{"compound": "Li₃Cu₄NiO₈", "space_group": "C2/m", "method": "r²SCAN", "largest atomic moment [μB]": 0.68, "magnetisation [T]": 0.18, "size of the spin polarisation at Fermi level [%]": 30}
{"compound": "NiThI₆", "space_group": "R3", "method": "r2SCAN+rVV10", "remark": "the magnetic order is undecided", "largest atomic moment [μB]": 1.45, "magnetisation [T]": 0.07, "lead of parallel spins over the best other order [meV per magnetic atom]": 0.0}
{"compound": "CeCu3Os4O12", "space_group": "Im-3", "method": "r2SCAN+U", "largest atomic moment [μB]": 0.97, "magnetisation [T]": 0.48, "size of the spin polarisation at Fermi level [%]": 77}
{"compound": "LiTiCl3", "space_group": "R3c", "method": "r2SCAN+U+rVV10", "largest atomic moment [μB]": 1.58, "magnetisation [T]": 0.23, "lead of parallel spins over the best other order [meV per magnetic atom]": 3}
{"compound": "Fe₂CoPd", "space_group": "Fm-3m", "method": "r²SCAN", "largest atomic moment [μB]": 3.24, "magnetisation [T]": 1.95, "size of the spin polarisation at Fermi level [%]": 79, "lead of parallel spins over the best other order [meV per magnetic atom]": 145}
{"compound": "Li₃Sr₂MnN₄", "space_group": "C2/c", "method": "r²SCAN", "largest atomic moment [μB]": 1.51, "magnetisation [T]": 0.00, "lead of parallel spins over the best other order [meV per magnetic atom]": -9}
{"compound": "TlMnP₃O₉", "space_group": "Pnma", "method": "r²SCAN", "largest atomic moment [μB]": 4.22, "magnetisation [T]": 0.00, "lead of parallel spins over the best other order [meV per magnetic atom]": -1}
{"compound": "Zn2FeO3", "space_group": "I-4m2", "method": "r2SCAN+U", "largest atomic moment [μB]": 3.30, "magnetisation [T]": 0.00, "lead of parallel spins over the best other order [meV per magnetic atom]": -92}
{"compound": "manganese metastannate (MnSnO₃)", "space_group": "R3c", "method": "r2SCAN+rVV10", "largest atomic moment [μB]": 4.09, "magnetisation [T]": 0.00, "lead of parallel spins over the best other order [meV per magnetic atom]": -33}
{"compound": "CoCr₂Br₆", "space_group": "Pnnm", "method": "r2SCAN+U+rVV10", "largest atomic moment [μB]": 3.56, "magnetisation [T]": 0.25, "lead of parallel spins over the best other order [meV per magnetic atom]": -24.5}
{"compound": "MnThI₆", "space_group": "R-3", "method": "r2SCAN+rVV10", "largest atomic moment [μB]": 4.54, "magnetisation [T]": 0.00, "lead of parallel spins over the best other order [meV per magnetic atom]": -2}
{"compound": "CrZnSbTe", "space_group": "R3m", "method": "r²SCAN", "remark": "the magnetic order is undecided", "largest atomic moment [μB]": 3.31, "magnetisation [T]": 0.00, "size of the spin polarisation at Fermi level [%]": 0.0, "lead of parallel spins over the best other order [meV per magnetic atom]": -1}
{"compound": "TaNb₂Mn₃C", "space_group": "Fdd2", "method": "r²SCAN", "largest atomic moment [μB]": 3.30, "magnetisation [T]": 0.26, "size of the spin polarisation at Fermi level [%]": 10, "lead of parallel spins over the best other order [meV per magnetic atom]": -118}
{"compound": "K₄CuO₄", "space_group": "I4/m", "method": "r²SCAN", "largest atomic moment [μB]": 0.23, "magnetisation [T]": 0.07, "lead of parallel spins over the best other order [meV per magnetic atom]": -0.1}
{"compound": "La₃Co₂O₇", "space_group": "Imm2", "method": "r2SCAN+U", "remark": "the magnetic order is undecided", "largest atomic moment [μB]": 2.26, "magnetisation [T]": 0.38, "size of the spin polarisation at Fermi level [%]": 100, "lead of parallel spins over the best other order [meV per magnetic atom]": 0.0}
{"compound": "rhombohedral perovskite LaNiO₃", "method": "r2SCAN+U+rVV10", "largest atomic moment [μB]": 1.21, "magnetisation [T]": 0.21, "size of the spin polarisation at Fermi level [%]": 100, "lead of parallel spins over the best other order [meV per magnetic atom]": 42}
{"compound": "LuMnF₆", "space_group": "C2/c", "method": "r2SCAN+U", "remark": "the magnetic order is undecided", "largest atomic moment [μB]": 3.30, "magnetisation [T]": 0.29, "lead of parallel spins over the best other order [meV per magnetic atom]": 0.0}
{"compound": "Co₂Pt₂Zn", "space_group": "Immm", "method": "PBE", "largest atomic moment [μB]": 1.83, "magnetisation [T]": 0.00, "size of the spin polarisation at Fermi level [%]": 0.0, "lead of parallel spins over the best other order [meV per magnetic atom]": -5}
{"compound": "Fe₃ZrF₁₃", "space_group": "R-3m", "method": "r²SCAN", "largest atomic moment [μB]": 4.00, "magnetisation [T]": 0.00, "lead of parallel spins over the best other order [meV per magnetic atom]": -130}
{"compound": "AgCu₂NiS₄", "space_group": "I-42m", "method": "r²SCAN", "remark": "the magnetic order is undecided", "largest atomic moment [μB]": 0.74, "magnetisation [T]": 0.00, "size of the spin polarisation at Fermi level [%]": 0.0, "lead of parallel spins over the best other order [meV per magnetic atom]": -3}
{"compound": "Cs3Co2O5", "space_group": "Pm", "method": "r2SCAN+U", "remark": "the magnetic order is undecided", "largest atomic moment [μB]": 2.88, "magnetisation [T]": 0.05, "lead of parallel spins over the best other order [meV per magnetic atom]": -266}
{"compound": "Ba₂In", "space_group": "Pnma", "method": "r²SCAN", "remark": "the magnetic order is undecided", "largest atomic moment [μB]": 0.14, "magnetisation [T]": 0.04, "size of the spin polarisation at Fermi level [%]": 17, "lead of parallel spins over the best other order [meV per magnetic atom]": 4}
{"compound": "FeVO3", "space_group": "C2/m", "method": "r2SCAN+rVV10", "largest atomic moment [μB]": 3.54, "magnetisation [T]": 0.69, "size of the spin polarisation at Fermi level [%]": 100, "lead of parallel spins over the best other order [meV per magnetic atom]": -55, "experiment": "FeVO3 (phase not stated): saturation moment per atom = 0.03 μB (4.2 K, at 11 kG, weak net moment, vibrating coil magnetometer)"}
{"compound": "ferric oxide (Fe₂O₃)", "space_group": "Cmc2₁", "method": "PBE+U", "largest atomic moment [μB]": 3.51, "magnetisation [T]": 0.00, "lead of parallel spins over the best other order [meV per magnetic atom]": -400, "experiment": "Fe2O3 (α, corundum, R-3c): ordered moment = 5 μB (for Fe); Fe2O3 (γ (maghemite)): saturation magnetisation = 0.524 T"}